Computed values

Cu (copper) (Fm-3m), (430) facet, unreconstructed (110) vicinal by LDA on rescaled PBEsol geometries (remark: not checked against measurements) → surface energy σ 2.14 J m⁻²; vs experiment: Cu (Fm-3m): mean surface energy = 1.67 J/m² (solid-vapour, used for boundary data at 1065 C)
complex of one oxygen vacancy and 2 hydrogen atoms near the a-HfO2/a-In3GaZn2O8 interface, 0.1 Å from interface 1 on the amorphous HfO2 side by r2SCAN (remark: one site in one model; one charge is only metastable; the passivant doesn't stay bonded at the defect; a nearby site is lower; a lower state of another sort isn't counted; the same calculation in HSE06 missed its lab check) → (+4/+2) charge transition level above the VBM of amorphous In3GaZn2O8 1.38 eV
amorphous multicomponent oxide with In, Ga and Zn cations in a mole ratio of 1:2:1, O atom (neighbours Ga at 1.90 Å (which has 4 O), Zn at 1.99 Å (4 O), In at 2.13 Å (6 O), In at 2.20 Å (6 O)), quenched, defect-free, sample ID 4, 1 eV broadening applied, energy calibrant: measured ZnO peak by r2SCAN with a full core hole (remark: not checked against measurements; a learned potential made the glass) → oxygen K-edge photoabsorption cross section at peak 1 of 2 1.35 Mb, O K-edge XANES peak height (absolute cross section, 2nd of 2 peaks) 0.84 Mb
non-crystalline AlN, reaction Al-N + H2 → Al-H + H-N of one molecule with one Al-N bond, single reaction site chosen for low E_product, 1.79 Å bond, first shell of attacked Al: 4 N, of leaving N: 3 Al, θ at N = 107° and 136° relative to the bond by rev-vdW-DF2 on r2SCAN+rVV10 geometries (remark: the same calculation in r2SCAN+rVV10 missed its lab check on reaction energies; a learned potential made the glass; other bonds change too; the search is unsure in glasses with a metal; the attacked bond doesn't fully break) → reaction energy relative to the gas-phase molecule and the pristine glass (negative = exothermic) -0.77 eV
amorphous Al2O3 with 7.2 OH per nm², methoxo(methyl)bis(methylcyclopentadienyl)hafnium adsorbed, 2.22 nm² cell by r2SCAN+rVV10 (remark: includes a rearrangement of the surface; one patch of a glass that a learned potential made; the slab has a lower form) → change in the cell's dipole moment on adsorption (positive if its positive end points outward) 0.35 e Å, ZPVE contribution to the adsorption energy 0.17 eV, entropy change on adsorption (harmonic approximation, 250 °C, 1 bar) -284 J/(mol K)
Cl substitutionals on Ti sites at the (101) TB in C54 TiSi2, solute density 2.49 per nm², axis labels chosen so that a < b < c by r2SCAN → shortest Cl–Si interatomic distance 2.25 Å, shortest Cl–Ti interatomic distance 2.48 Å, net Bader charge of the Cl solute atom -0.88 e, dilation normal to the GB plane relative to the clean GB 0.16 Å
the third transition state in the aqueous cleavage of the Si-N bond of Si(NHSiH3)2F-NHSiH3 (a cluster model of silicon nitride) by HF with HCl, 3 further explicit waters, etchant at 1 mol/L, its parts already together, associative path; at this point: Si-O forms by ωB97M-V/SMD//B3LYP-D4 → WBI(Si–N_leaving) 0.54, IAO charge on the central Si atom 1.87 e, intrinsic atomic orbital (IAO) charge of the departing nitrogen -0.92 e, bond order (Wiberg) of the nascent Si–O bond 0.07
splitting of chemisorbed or physisorbed Al(CH3)3Cl into Al(CH3)2Cl* + CH3* on aluminum-terminated θ-CuAl2(001) by harmonic transition-state theory on rev-vdW-DF2 (remark: this method missed its lab check on barriers; the saddle has no imaginary mode on a rigid slab; an earlier saddle may be higher) → log10(k_1/s⁻¹), forward step, T = 200 °C 9.2, log10(k_1/s⁻¹), forward step, T = 300 °C 9.7, log10(k_1/s⁻¹), forward step, T = 400 °C 10.1, common logarithm of the rate constant of the back reaction in s⁻¹ per site, at 300 °C and unit coverages 4.6
gaseous Hf(NH2)(NMe2)2⁻, anion of: amidobis(dimethylamido)hafnium by ωB97M-V//ωB97X-D3(BJ) → spin multiplicity of the lowest electronic state 1
surface-bound SiH3Br on silicon-terminated NbSi2(10-12) by optB88-vdW//rev-vdW-DF2 (remark: the same calculation in rev-vdW-DF2 missed its lab check on binding energies) → ΔG_ads (harmonic approximation, 200 °C, 10 Pa) 0.38 eV, ΔG_ads (harmonic approximation, 300 °C, 10 Pa) 0.64 eV, ΔG_ads (harmonic approximation, 400 °C, 10 Pa) 0.89 eV
amorphous hydrogenated silicon carbonitride (a-SiCN:H) containing 39 at.% hydrogen (Si36N22C28H54 model), reaction Si-CH3 + CH3OH → Si-OCH3 + CH4 of one molecule with one Si-CH3 bond, a single 1.86 Å bond, picked for its low TS energy, between the attacked Si (bound to 2 N, 2 C) and the leaving C (bound to 3 H, 1 Si, angles to the bond 110°, 111°, 112°) by r2SCAN on r2SCAN+rVV10 geometries (remark: not checked against measurements; the glass is a bond-switching model) → ΔE(free molecule + empty glass → pre-reaction complex) -0.15 eV
Si (elemental silicon), Sn–vacancy pair, lowest-energy structure taken separately for each charge by HSE06 (remark: the spin is unsure) → donor level (+1/0) above E_v 0.20 eV, linear pressure coefficient of ε(+1/0) − E_VBM -5 meV/GPa, pressure coefficient of the depth of the (+1/0) charge transition level below the conduction band edge -13 meV/GPa
amorphous In-Ga-Zn oxide (In:Ga:Zn = 3:2:1), O atom (bonded to 2 In and 1 Ga at 1.83 to 2.14 Å), defect-free, quenched sample 1 by r2SCAN with semicore states (remark: such values missed their lab check; a learned potential made the glass) → C_Q(¹⁷O) 4.86 MHz
wurtzite ZnO with Sr on 16.7% of the cation sites, stress-free, one quasi-random Zn40Sr8O48 cell, single domain by LDA (remark: the same calculation in r2SCAN+rVV10 missed its lab check) → piezoelectric modulus d33 18.8 pm/V, piezoelectric modulus d31 -9.0 pm/V, piezoelectric modulus d15 -16.0 pm/V, effective piezoelectric coefficient d33,f of a clamped film along c 7.84 pm/V
cyclo[CH(SiH3)CHCHCHCH] adsorbed on Si-terminated Mo3Si(110) by RPBE//rev-vdW-DF2 (remark: the same calculation in rev-vdW-DF2 missed its lab check) → E_ads (negative if bound) -0.65 eV, E_form (ref. SiH4(g), CH4(g), H2(g)) 6.03 eV
P6_3mc GaN, (0001) film, biaxial in-plane strain of -2% by r2SCAN (remark: not checked against measurements) → stiffened longitudinal acoustic velocity along c 8.41 km/s